formula & space group & method & theoretical VBM–CBM gap [eV] & measured \\
\hline
α-cristobalite SiO2 & P43212 & MS2 & 5.89 & SiO2 (amorphous): band gap = 8.9 eV (approximate) \\